First-principles data

* Rb₂GeSb₂ [Ibam], in the Rb₂SnSb₂ lattice: r2SCAN calculated band gap 0.74 eV
* ZrMoN₂ [P4/mmm]: PBEsol calculated band gap 0.00 eV
* TlAgMnSnCl6 [R3], on the lattice of TlAgMnSnBr6: WC calculated band gap 2.27 eV
* HgPbSe₂ [P4̄m2], in the CdHgSe₂ lattice: HSE06 calculated band gap 1.01 eV
* AgLiWO₄ [C2], I4̄ ordering: PBEsol calculated band gap 2.53 eV
* CsRbCdNiF₆ [F4̄3m], FM spin arrangement: HSE06 calculated band gap 5.49 eV
* ZnAl₂S₂TeSe [P1], in the ZnGa₂S₂TeSe lattice: HSE06 calculated band gap 3.04 eV
* Hf₂RuPdBi₂ [I4̄2d]: GW (G0W0 from r2SCAN) calculated band gap 0.47 eV